Calculated properties

With r2SCAN+D3(BJ), we obtain for Ge substituting for S in 1T-HfS2 (space group P-3m1) (5.56% Ge) (remark: doubtful) a c lattice constant of 5.823 Å and a volumetric strain based on volume per atom of -1.104 %.
With HSE06, we obtain for a Pt-for-Ge substitution in beta-Ge3N4 (space group P6_3/m) (1 out of 12) a c lattice constant of 3.073 Å, a ⟨d⟩ from the doped site to its 4 NNs of 2.000 Å and a volumetric strain based on volume per atom of -0.232 %.
Calculations on a Pb-for-Cu substitution in CuO (space group P4_2/mmc) (x_Pb = 12.5%) with r2SCAN yield a c lattice constant of 5.204 Å, a ⟨d⟩ from the doped site to its 4 NNs of 2.337 Å and a volumetric strain based on volume per atom of 9.081 %.
Calculations on Cl substituting for F (site 3 of 3) in UOF4 (space group R3m) (1 in 24) with PBEsol yield a c lattice constant of 5.996 Å, a ⟨d⟩ from the doped site to its 2 NNs of 2.702 Å and a volumetric strain based on volume per atom of 4.026 %.
Calculations on a Zr-for-Ti substitution (15-fold site) in Ti3PtO (space group I4/mcm) (x_Zr = 16.7%) with r2SCAN (remark: doubtful) yield a c lattice constant of 8.312 Å.
Calculations on a Sc-for-Bi substitution in rhombohedral Bi2Se3 (space group R-3m) (x_Sc = 25%) with r2SCAN+rVV10 (remark: doubtful) yield a c lattice constant of 29.19 Å.
Calculations on a Cl-for-S substitution in Pt2AgS4 (space group I4_1/amd) (1 out of 16) with r2SCAN yield a c lattice constant of 10.38 Å, a ⟨d⟩ from the doped site to its 4 NNs of 2.801 Å and a volumetric strain based on volume per atom of 1.248 %.
With r2SCAN, we obtain for Sc4PtPd2Zn (space group C2/m) a c lattice constant of 8.104 Å, a density of 7.541 g/cm3, a mean nearest-neighbour distance of 2.825 Å and an average distance from Pt to its 8 nearest neighbors of 2.834 Å.
With PBEsol, we obtain for CsC8 (space group P6/mmm) (remark: doubtful) a c lattice constant of 5.899 Å.
With r2SCAN, we obtain for a Sb-for-Se substitution (next to 3 Mg and 3 Pb) in MgPb3Se2Te2 (space group R3m) (1 out of 8) (remark: doubtful) a c lattice constant of 43.32 Å.
With HSE06, we obtain for Ba2HfO4 (space group I4/mmm) a c lattice constant of 13.43 Å, a density of 7.429 g/cm3, a mean nearest-neighbour distance of 2.241 Å and an average distance from Hf to its 6 nearest neighbors of 2.080 Å.
With r2SCAN+rVV10, we obtain for Sn substituting for Ge in GeF2 (space group P212121) (25% Sn) (remark: doubtful) a c lattice constant of 7.972 Å, a ⟨d⟩ from the doped site to its 2 NNs of 2.146 Å and a volumetric strain based on volume per atom of 3.356 %.
Calculations on a Li-for-Si substitution in tetragonal SiS2 (space group I-42d) (1 out of 8) with r2SCAN yield a c lattice constant of 9.129 Å, a ⟨d⟩ from the doped site to its 4 NNs of 2.529 Å and a volumetric strain based on volume per atom of 0.473 %.
With HSE06, we obtain for Cu2CdSiTe4 (space group Fmm2) a c lattice constant of 11.90 Å, a density of 5.719 g/cm3, a mean nearest-neighbour distance of 2.590 Å and an average distance from Cu to its 4 nearest neighbors of 2.594 Å. As measured, Cu2CdSiTe4 (tetragonal, I-42m) has a density of 5.8811 g/cm³ (calculated from X-ray cell).
Calculations on an Y-for-La substitution (next to 3 S and 3 Se) in La8AsSe4S3 (space group R-3m) (1 out of 16) with r2SCAN (remark: doubtful) yield a c lattice constant of 20.98 Å.
With r2SCAN, we obtain for CuAuIn (space group Imma) a c lattice constant of 6.036 Å, a density of 10.88 g/cm3, a mean nearest-neighbour distance of 2.665 Å and an average distance from Cu to its 10 nearest neighbors of 2.695 Å.
Calculations on Sn substituting for In in InGeTe (space group R-3m) (1 in 8) with r2SCAN+D3(BJ) (remark: doubtful) yield a c lattice constant of 36.70 Å.
With r2SCAN+rVV10, we obtain for VMoO5 (space group P4/n) (remark: doubtful) a c lattice constant of 4.148 Å. When VMoO5 (P4/n) is measured, a = 6.608, c = 4.265 Å.
With r2SCAN, we obtain for IrO2 (space group P4_2/mnm) a c lattice constant of 3.161 Å, a density of 11.70 g/cm3, a mean nearest-neighbour distance of 1.958 Å and an average distance from Ir to its 6 nearest neighbors of 1.982 Å. In the lab, it shows a = 4.5, c = 3.15 Å (C4 (rutile) type) and a density of 11.72 g/cm³ (tetragonal).
Calculations on a Co-for-Al substitution in chalcopyrite AgAlSe2 (space group I-42d) (1 out of 8) with r2SCAN (remark: doubtful: two programs disagree under PBEsol) yield a c lattice constant of 10.93 Å.
Calculations on La4IrZn3 (space group Fmmm) with r2SCAN (remark: doubtful: the differences between the cells may be largely numerical noise or rounding) yield a c lattice constant of 14.92 Å.
Calculations on a Sc-for-Mg substitution in rocksaline MgMoN2 (x_Sc = 25%) with r2SCAN (remark: doubtful) yield a c lattice constant of 10.59 Å.
Calculations on a Se-for-S substitution (site 4 of 7) in Hf3ZrS7Te (space group P3m1) (1 out of 28) with r2SCAN+D3(BJ) (remark: doubtful) yield a c lattice constant of 24.13 Å.
Calculations on a Ga-for-In substitution in BaCu2InS4 (space group I-42m) (1 out of 4) with r2SCAN (remark: doubtful: two programs disagree under PBEsol) yield a c lattice constant of 8.320 Å.
With HSE06, we obtain for a S-for-O substitution (next to 2 Bi) in Bi6MoO12 (space group R-3) (x_S = 4.17%) a c lattice constant of 9.411 Å, a ⟨d⟩ from the doped site to its 2 NNs of 2.633 Å and a volumetric strain based on volume per atom of 9.700 %.
Calculations on Pd substituting for Ge in ZrGeO4 (space group I41/a) (1 in 4) with HSE06 yield a c lattice constant of 10.48 Å, a ⟨d⟩ from the doped site to its 4 NNs of 1.950 Å and a volumetric strain based on volume per atom of 1.050 %.
Calculations on LaVO3 (space group Pnma) with r2SCAN (remark: not the ground state) yield a c lattice constant of 5.541 Å. Measurements on it find a = 5.554, c = 7.85 Å (Guinier X-ray diffraction, on the paper's own axes).
With r2SCAN, we obtain for N substituting for O (next to 2 Ti and 1 W) in WTiO4 (space group I-4m2) (12.5% N) (remark: doubtful: the cells may differ in a second way, such as a distortion that only some of them made, so their differences needn't come from the stated change) a c lattice constant of 9.145 Å and a volumetric strain based on volume per atom of 6.252 %.
Calculations on a C-for-Ni substitution in NiAl2O4 (space group I4_1/amd) (1 out of 4) with PBEsol yield a c lattice constant of 8.119 Å, a ⟨d⟩ from the doped site to its 4 NNs of 1.895 Å and a volumetric strain based on volume per atom of 1.612 %.
With PBEsol, we obtain for YbCo3 (space group R-3m) a c lattice constant of 23.74 Å.
With r2SCAN, we obtain for La2Ag4AlCdIn2 (space group P4mm) (remark: doubtful) a c lattice constant of 11.10 Å.
With r2SCAN, we obtain for CuGaS2 (space group Fdd2) a c lattice constant of 10.51 Å, a density of 4.408 g/cm3 and a mean nearest-neighbour distance of 2.293 Å. As measured, CuGaS2 (chalcopyrite, I-42d) has a density of 4.35 g/cm³.